Computed values

an Os/AlAs (001) stack was studied in r²SCAN, where its interface energy equals 1.94 J/m².
a Cd/InP (110) stack was studied in r²SCAN, where its interface energy equals 0.52 J/m².
Within r²SCAN, Pt2Si on diamond(110) is found to have an interface energy of 4.17 J/m².
Hf2Si on Si(001), with segregated Au was studied in r²SCAN, where its interface energy equals 0.93 J/m².
Within r²SCAN, a Cu/GaN (0001) stack is found to have an interface energy of 1.74 J/m².
an YIn3/3C-SiC (110) stack was studied in r²SCAN, where its interface energy equals 1.75 J/m².
Cr3Si on Si(001), with segregated Pt was studied in r²SCAN, where its interface energy equals 1.45 J/m².
Within r²SCAN, a MoIr3/H-terminated diamond (111) stack is found to have an interface energy of 2.30 J/m².
a ScSe/c-BN (001) stack was studied in r²SCAN, where its interface energy equals 2.71 J/m².
Within r²SCAN, a Nb/AlGaSb2 (110) stack is found to have an interface energy of 0.56 J/m².
Within r²SCAN, an Er5Ga3/c-BN (110) stack is found to have an interface energy of 2.49 J/m².
Within r²SCAN, TiPt3 on AlN(0001) is found to have an interface energy of 1.85 J/m².